Q: What does DD-RSH-CAM give for Na2K2SSe (P4mm)?
A: The theoretical band gap is 3.25 eV.

Task: estimate the evGW@r2SCAN result for triclinic MgGaAlSeSTe2 (P1) (+0.5% (010) biaxial strain).
Answer: theoretical band gap 3.45 eV

Q: What does HSE06 hybrid DFT give for tetragonal CaCu2Zn2B (P4/mmm)?
A: The theoretical band gap is 0.00 eV.

Task: estimate the r2SCAN meta-GGA result for monoclinic MgY2F8 (C2/m) (-1.5% strain applied along the [010] axis).
Answer: theoretical band gap 8.21 eV